- fluorinated α-Al₂O₃(0001) (5.1 terminal + 5.1 bridging F nm⁻²), recoil ejection of O from the surface, T = 0 K, cell area A = 1.37 nm², outward recoil ⊥ surface, O bound to 3 substrate Al atoms, height −2.37 Å relative to the topmost atom: PBEsol on r²SCAN geometries (remark: not checked against measurements) frozen-atom removal energy (to take neutral O far away with every atom frozen) 10.09 eV
- surface obtained by adding 9.1 O atoms per nm² to bare Cu(111), recoil ejection of CuO from the surface, collective kick of the CuO unit (shared ligands in) along the surface normal, outward, 6 Cu–Cu, 1 Cu–O and 2 O–Cu bonds to the surface, Cu at −0.75 Å relative to the highest atom, 0.66 nm² cell, 0 K: DFT (r2SCAN) (remark: this method missed its lab check on differences between elements' cohesive energies) frozen-atom removal energy (to take neutral CuO far away with every atom frozen) 7.71 eV
- Si(100)-(2×1), with one H on each dimer atom, then modified (H replaced by Br: 5.1 per nm²), recoil ejection of SiBr from the surface, kick along the outward normal to the group SiBr as a whole, which has 3 Si-Si bonds to the surface and whose Si lies 2.08 Å below the highest atom, 1.18 nm² cell at 0 K: PBEsol on r²SCAN geometries (remark: the same calculation in r2SCAN missed its lab check on differences between elements' cohesive energies) frozen-atom removal energy (to take neutral SiBr far away with every atom frozen) 6.17 eV
- Si₀.₅Ge₀.₅(100)-(2×1) with one H on each dimer atom, then O added at 0.8 per nm², recoil ejection of SiH from the surface, kick along the outward normal to the group SiH as a whole, which has 1 Si-Si, 1 Si-Ge and 1 Si-O bonds to the surface and whose Si lies 1.38 Å below the highest atom, 1.22 nm² cell at 0 K: r²SCAN+rVV10 on r²SCAN geometries (remark: not checked against measurements) frozen-atom removal energy (to take neutral SiH far away with every atom frozen) 8.40 eV
- hydroxylated monoclinic HfO2(-111), with 2.3 terminal OH, 2.3 bridging OH and 2.3 H2O per nm², recoil ejection of Hf from the surface, T = 0 K, cell area A = 1.31 nm², outward recoil ⊥ surface, Hf bound to 6 substrate O atoms, height −2.31 Å relative to the topmost atom: DFT (r2SCAN) (remark: not checked against measurements) frozen-atom removal energy (to take neutral Hf far away with every atom frozen) 24.72 eV
- surface obtained by adding 2.2 F atoms per nm² to bare Al(110), recoil ejection of F from the surface, momentum imparted along the outward normal to the topmost atom, F, held to the surface by 1 F-Al bond, 0.90 nm² surface cell at 0 K: DFT (r2SCAN) (remark: this method missed its lab check on differences between elements' cohesive energies) frozen-atom removal energy (to take neutral F far away with every atom frozen) 5.48 eV
- β-Si3N4(0001) with 6.0 NH2 and 6.0 NH per nm², then modified (NH2 replaced by F: 0.7 per nm²), recoil ejection of SiF from the surface, surface-normal impulse toward the vacuum on all of SiF, linked to the slab by 3 Si–N bonds, its Si located 2.32 Å below the uppermost atom, 1.50 nm² cell at 0 K: RPBE on r²SCAN geometries (remark: not checked against measurements) frozen-atom removal energy (to take neutral SiF far away with every atom frozen) 11.81 eV
- initially clean Ge(100)-p(2×2) (asymmetric dimers) with 1.6 Br/nm² added, recoil ejection of Br from the surface, momentum imparted along the outward normal to the topmost atom, Br, held to the surface by 1 Br-Ge bond, 1.28 nm² surface cell at 0 K: DFT (r2SCAN) (remark: this method missed its lab check on differences between elements' cohesive energies) frozen-atom removal energy (to take neutral Br far away with every atom frozen) 3.29 eV
- surface obtained by adding 1.2 N atoms per nm² to bare Mo(110), recoil ejection of N from the surface, outermost N atom with 4 N-Mo bonds to the surface, recoil along the outward surface normal, 0.84 nm² cell, 0 K: PBEsol on r²SCAN geometries (remark: the same calculation in r2SCAN missed its lab check on differences between elements' cohesive energies) frozen-atom removal energy (to take neutral N far away with every atom frozen) 7.35 eV
- α-cristobalite SiO₂(101) surface with 4.9 F atoms per nm², recoil ejection of F from the surface, 1.63 nm² cell at 0 K, topmost F with 1 F-Si bond to the surface, kick at 50° from the outward normal and a random open azimuth: DFT (r2SCAN) (remark: not checked against measurements) frozen-atom removal energy (to take neutral F far away with every atom frozen) 7.06 eV
- initially clean TiN(100) with 11.2 H atoms added per nm², recoil ejection of NH3 from the surface, center-of-mass impulse on NH₃ along the outward normal, with its N atom 0.49 Å below the highest atom and 1 N-Ti bond to the substrate, cell area 0.71 nm², T = 0 K: RPBE on r²SCAN geometries (remark: not checked against measurements) frozen-atom removal energy (to take neutral NH3 far away with every atom frozen) 0.68 eV
- initially bare Ru(0001), then modified (added O: 1.3 per nm²), recoil ejection of RuO from the surface, kick along the outward normal to the group RuO as a whole with ligands that it shared with its neighbours, which has 9 Ru-Ru and 2 O-Ru bonds to the surface and whose Ru lies 1.09 Å below the highest atom, 0.76 nm² cell at 0 K: RPBE on r²SCAN geometries (remark: the same calculation in r2SCAN missed its lab check on differences between elements' cohesive energies) frozen-atom removal energy (to take neutral RuO far away with every atom frozen) 8.58 eV